According to r2SCAN+U, tetragonal RbCrF3 perovskite (space group I4/mcm) has a field gradient Vzz (Rb) of -0.27 ×10²¹ V/m², a field gradient's asymmetry (Rb) of 0.00, a quadrupole coupling size (Rb) of 0.869 MHz, a highest NQR line (Rb) of 0.435 MHz, a field gradient Vzz (Cr) of -4.29 ×10²¹ V/m² and a field gradient's asymmetry (Cr) of 0.03.
At the DFT (r2SCAN) level, Ru6AlSi5 (space group Immm, no. 71) shows a field gradient Vzz (Al) of 0.13 ×10²¹ V/m², a field gradient's asymmetry (Al) of 0.01, a quadrupole coupling size (Al) of 0.478 MHz and a highest NQR line (Al) of 0.143 MHz.
At the DFT (r2SCAN) level, Li2BeGeS4 (space group I-4, no. 82) shows a field gradient Vzz (Be) of 0.029 ×10²¹ V/m², a field gradient's asymmetry (Be) of 0.00, a quadrupole coupling size (Be) of 0.038 MHz, a highest NQR line (Be) of 0.019 MHz, a field gradient Vzz (Ge) of 0.101 ×10²¹ V/m² and a field gradient's asymmetry (Ge) of 0.00.
At the DFT (r2SCAN) level, NaCuSe (space group P4/nmm, no. 129) shows a field gradient Vzz (Na) of 0.037 ×10²¹ V/m², a field gradient's asymmetry (Na) of 0.00, a quadrupole coupling size (Na) of 0.093 MHz, a highest NQR line (Na) of 0.046 MHz, a field gradient Vzz (Cu) of -0.36 ×10²¹ V/m² and a field gradient's asymmetry (Cu) of 0.00.
According to DFT (r2SCAN), Ta6FeAl (space group Pm-3, no. 200) has a field gradient Vzz (Ta) of 25.1 ×10²¹ V/m², a field gradient's asymmetry (Ta) of 0.55, a quadrupole coupling size (Ta) of 1925 MHz, a highest NQR line (Ta) of 399 MHz, a field gradient Vzz (Fe) of 0.00 ×10²¹ V/m² and a field gradient Vzz (Al) of 0.00 ×10²¹ V/m².
According to DFT (r2SCAN), NbNi4B2 (space group Cmmm) has a field gradient Vzz (Nb) of -2.36 ×10²¹ V/m², a field gradient's asymmetry (Nb) of 0.29, a quadrupole coupling size (Nb) of 18.3 MHz, a highest NQR line (Nb) of 3.02 MHz, a field gradient Vzz (B) of -0.29 ×10²¹ V/m² and a field gradient's asymmetry (B) of 0.07.
According to DFT (r2SCAN), SrAl2Sb2O7 (space group R32, no. 155) has a field gradient Vzz (Sr) of -2.74 ×10²¹ V/m², a field gradient's asymmetry (Sr) of 0.00, a quadrupole coupling size (Sr) of 20.2 MHz, a highest NQR line (Sr) of 3.37 MHz, a field gradient Vzz (Al) of -0.46 ×10²¹ V/m² and a field gradient's asymmetry (Al) of 0.00.
At the DFT (r2SCAN) level, VPdAl2 (space group P4/mmm) shows a field gradient Vzz (V) of 0.63 ×10²¹ V/m², a field gradient's asymmetry (V) of 0.00, a quadrupole coupling size (V) of 0.791 MHz, a highest NQR line (V) of 0.169 MHz, a field gradient Vzz (Pd) of 6.86 ×10²¹ V/m² and a field gradient's asymmetry (Pd) of 0.00.
According to DFT (r2SCAN), Sc2HfAs3 (space group I4/mmm) has a field gradient Vzz (Sc) of 0.48 ×10²¹ V/m², a field gradient's asymmetry (Sc) of 0.00, a quadrupole coupling size (Sc) of 2.55 MHz, a highest NQR line (Sc) of 0.546 MHz, a field gradient Vzz (Hf) of -7.67 ×10²¹ V/m² and a field gradient's asymmetry (Hf) of 0.00.
According to DFT (r2SCAN), Sc3Pd2PtIn3 (space group P-62m, no. 189) has a field gradient Vzz (Sc) of 0.64 ×10²¹ V/m², a field gradient's asymmetry (Sc) of 0.37, a quadrupole coupling size (Sc) of 3.41 MHz, a highest NQR line (Sc) of 0.721 MHz, a field gradient Vzz (Pd) of 14.9 ×10²¹ V/m² and a field gradient's asymmetry (Pd) of 0.00.
At the r2SCAN+rVV10 level, C15H11NO3 (space group P-1, no. 2) shows a field gradient Vzz (N) of -7.53 ×10²¹ V/m², a field gradient's asymmetry (N) of 0.10, a quadrupole coupling size (N) of 3.72 MHz and a highest NQR line (N) of 2.89 MHz.
According to DFT (r2SCAN), Fe2ZnC (space group R3m, no. 160) has a field gradient Vzz (Zn) of -4.54 ×10²¹ V/m², a field gradient's asymmetry (Zn) of 0.00, a quadrupole coupling size (Zn) of 13.4 MHz, a highest NQR line (Zn) of 4.02 MHz, a field gradient Vzz (C) of 0.42 ×10²¹ V/m² and a field gradient's asymmetry (C) of 0.00.
According to r2SCAN+rVV10, SrSnSe2 (space group Cm, no. 8) has a field gradient Vzz (Sr) of -0.71 ×10²¹ V/m², a field gradient's asymmetry (Sr) of 0.77, a quadrupole coupling size (Sr) of 5.25 MHz, a highest NQR line (Sr) of 0.832 MHz, a field gradient Vzz (Sn) of 6.28 ×10²¹ V/m² and a field gradient's asymmetry (Sn) of 0.83.
According to r2SCAN+U, Na2MnCl4 (space group Pbam, no. 55) has a field gradient Vzz (Na) of -0.44 ×10²¹ V/m², a field gradient's asymmetry (Na) of 1, a quadrupole coupling size (Na) of 1.11 MHz, a highest NQR line (Na) of 0.643 MHz, a field gradient Vzz (Mn) of -2.34 ×10²¹ V/m² and a field gradient's asymmetry (Mn) of 0.59.
At the DFT (r2SCAN) level, TlBa2ReN4 (space group P21/m) shows a field gradient Vzz (Tl) of -18.9 ×10²¹ V/m², a field gradient's asymmetry (Tl) of 0.71, a field gradient Vzz (Re) of -10.1 ×10²¹ V/m², a field gradient's asymmetry (Re) of 0.29, a quadrupole coupling size (Re) of 475 MHz and a highest NQR line (Re) of 140 MHz.
At the DFT (r2SCAN) level, Ba2Au4Ge3Sb (space group P-4m2, no. 115) shows a field gradient Vzz (Ba) of 2.42 ×10²¹ V/m², a field gradient's asymmetry (Ba) of 0.34, a quadrupole coupling size (Ba) of 13.8 MHz, a highest NQR line (Ba) of 7.03 MHz, a field gradient Vzz (Sb) of -14.4 ×10²¹ V/m² and a field gradient's asymmetry (Sb) of 0.00.
At the DFT (r2SCAN) level, LiTa3B8 (space group P6/mmm) shows a field gradient Vzz (Li) of 0.00 ×10²¹ V/m².
At the DFT (r2SCAN) level, FePSe (space group Pmn2_1, no. 31) shows a field gradient Vzz (Fe) of -9.00 ×10²¹ V/m², a field gradient's asymmetry (Fe) of 0.58, a field gradient Vzz (P) of 9.62 ×10²¹ V/m², a field gradient's asymmetry (P) of 0.70, a field gradient Vzz (Se) of 14.6 ×10²¹ V/m² and a field gradient's asymmetry (Se) of 0.11.
At the DFT (r2SCAN) level, Y12Co5Te (space group Immm) shows a field gradient Vzz (Te) of 0.42 ×10²¹ V/m² and a field gradient's asymmetry (Te) of 0.25.
At the DFT (r2SCAN) level, CaGe(PO4)2 (space group C2/c) shows a field gradient Vzz (Ca) of -2.47 ×10²¹ V/m², a field gradient's asymmetry (Ca) of 0.60, a quadrupole coupling size (Ca) of 2.44 MHz, a highest NQR line (Ca) of 0.503 MHz, a field gradient Vzz (Ge) of -5.42 ×10²¹ V/m² and a field gradient's asymmetry (Ge) of 0.56.
At the r2SCAN+rVV10 level, KLiNbBr6 (space group C2/c) shows a field gradient Vzz (K) of -0.44 ×10²¹ V/m², a field gradient's asymmetry (K) of 0.71, a quadrupole coupling size (K) of 0.641 MHz, a highest NQR line (K) of 0.347 MHz, a field gradient Vzz (Li) of 0.011 ×10²¹ V/m² and a field gradient's asymmetry (Li) of 0.75.
According to DFT (r2SCAN), Cs2NpTa3O12 (space group R-3m, no. 166) has a field gradient Vzz (Ta) of 30.1 ×10²¹ V/m², a field gradient's asymmetry (Ta) of 0.13, a quadrupole coupling size (Ta) of 2304 MHz and a highest NQR line (Ta) of 493 MHz.
According to DFT (r2SCAN), TaNiPd6 (space group I4/mmm, no. 139) has a field gradient Vzz (Ta) of -4.09 ×10²¹ V/m², a field gradient's asymmetry (Ta) of 0.00, a quadrupole coupling size (Ta) of 313 MHz, a highest NQR line (Ta) of 67.2 MHz, a field gradient Vzz (Ni) of -4.79 ×10²¹ V/m² and a field gradient's asymmetry (Ni) of 0.00.
At the DFT (r2SCAN) level, Ti2Mo (space group C2/m, no. 12) shows a field gradient Vzz (Mo) of -1.37 ×10²¹ V/m², a field gradient's asymmetry (Mo) of 0.62, a quadrupole coupling size (Mo) of 0.731 MHz and a highest NQR line (Mo) of 0.206 MHz.